Within B3LYP-D4/C-PCM with no outer waters, aqueous [Cd(H2O2)(OH)2(H2O)2] (distorted square pyramidal, singlet, ligand bound by 1 OH, protonated at O and coordinated O; ligand, in any protonation state: peroxide) is found to have a highest harmonic vibrational frequency of 3831 cm⁻¹.
[Fe(NH₃)₄(H₂O)₂]2+ (solvent: water) (octahedral geometry, quintet state) was studied in B3LYP-D4/C-PCM with no outer waters (remark: a species may have a lower form), where its highest harmonic vibrational frequency equals 3837 cm⁻¹.